Simulation summary

Crystal	System	Theory	Remark	Relaxation volume at charge +2, Fermi level at the top of the valence band [Å³]	Trace of the relaxation volume tensor for q = +2, E_F at the CBM [Å³]
4H-SiC	Zn interstitial defect, in the lowest form on its migration path	DFT (r2SCAN)	not checked against measurements	12.5	13.2